DFT results

## chalcopyrite MgSnP2, temperature: 300, bands: hse06, doping: 18
Boltzmann transport at a constant relaxation time (r2SCAN's bands fitted to HSE06's, with spin-orbit coupling) results
thermopower at 300 K for hole doping of 10¹⁸ cm⁻³ within the constant scattering time approximation: 494 μV/K
inertial effective mass at 300 K for hole doping of 10¹⁸ cm⁻³: 0.61 m0
hole complexity factor at p = 10¹⁸ cm⁻³ and T = 300 K: 2.1
(S²σ)_max for hole doping (CRTA, τ = 10 fs, T = 300 K): 14.4 μW/(cm K²)
(S²σ)_max for hole doping along the highest-PF axis (CRTA, τ = 10 fs, T = 300 K): 15.0 μW/(cm K²)
p-type PF_best/PF_worst at 300 K and the optimal doping for the best axis: 1.1